rev-vdW-DF2 predicts that GeSb2Se4 (space group I-4m2) has a unit cell dimension a of 5.714 Å, a lattice constant c of 11.25 Å, a crystal density of 5.715 g/cm3, a mean NN distance of 2.822 Å and a shortest Ge–X distance (X any atom) of 2.780 Å.
rev-vdW-DF2 gives α-PbO (space group P4/nmm) (biaxial ε∥ = +0.75%, (001) plane) a unit cell dimension a of 4.063 Å, a lattice constant c of 4.978 Å, a crystal density of 9.021 g/cm3, a mean NN distance of 2.348 Å, a shortest Pb–X distance (X in the first shell) of 2.348 Å and a longest Pb–neighbour distance in the first coordination sphere of 2.348 Å. When unstrained PbO (litharge (red, α, B10 type), P4/nmm) is measured, a = 3.964 Å. When unstrained PbO (red, P4/nmm) is measured, the density is 9.36 g/cm³ (298 K).
DFT (PBEsol) gives Ba2ZrTiO6 (space group Fm-3m) a unit cell dimension a of 8.155 Å, a crystal density of 6.243 g/cm3, a mean NN distance of 2.173 Å, a shortest Ti–X distance (X in the first shell) of 1.980 Å and a longest Ti–neighbour distance in the first coordination sphere of 1.980 Å.
DFT-LDA gives HfGeO4 (space group Cmmm) (biaxial ε∥ = -3%, (001) plane) a unit cell dimension a of 6.261 Å, a unit-cell parameter b of 6.379 Å, a lattice constant c of 3.090 Å, a crystal density of 8.480 g/cm3, a mean NN distance of 1.894 Å and a shortest O–X distance (X in the first shell) of 1.821 Å.
DFT (PBEsol) gives Sr4RhSbO8 (space group C2/m) a unit cell dimension a of 13.08 Å, a unit-cell parameter b of 4.002 Å, a lattice constant c of 7.915 Å, a crystal density of 5.917 g/cm3, a mean NN distance of 2.118 Å and a lattice angle β of the conventional cell of 107.8 deg.
DFT (PBEsol) predicts that Na2HI (space group P4/mmm) (under 1 GPa pressure) has a unit cell dimension a of 3.654 Å, a lattice constant c of 7.065 Å, a crystal density of 3.061 g/cm3 and a mean NN distance of 3.078 Å.
DFT (PBE) predicts that Dy2Fe14Al3 (space group R-3m) has a unit cell dimension a of 8.438 Å and a lattice constant c of 12.62 Å.
PBE+U predicts that Ho5Eu3MnGa3 (space group P63mc) has a unit cell dimension a of 10.11 Å and a lattice constant c of 7.449 Å.
PBE+U predicts that rhodochrosite (MnCO3) has a unit cell dimension a of 4.839 Å and a lattice constant c of 15.88 Å. Measurements on it find a = 4.78, c = 15.67 Å (rhodochrosite).
r2SCAN+D3(BJ) gives WMo3S6Te2 (space group Imm2) (biaxial ε∥ = -1.5%, (010) plane) a unit cell dimension a of 3.202 Å, a unit-cell parameter b of 26.56 Å, a lattice constant c of 5.513 Å, a crystal density of 6.511 g/cm3, a mean NN distance of 2.442 Å and a shortest Te–X distance (X in the first shell) of 2.691 Å.
DFT (PBE) gives Zn2STe (space group P-4m2) (-2% biaxial strain in the (001) plane) a unit cell dimension a of 4.039 Å, a lattice constant c of 5.924 Å, a crystal density of 4.990 g/cm3, a mean NN distance of 2.455 Å, a shortest Zn–X distance (X in the first shell) of 2.402 Å and a longest Zn–neighbour distance in the first coordination sphere of 2.615 Å.
DFT (PBE) predicts that Y3CrC7 (space group Cmcm) has a unit cell dimension a of 3.602 Å, a unit-cell parameter b of 17.96 Å and a lattice constant c of 7.934 Å.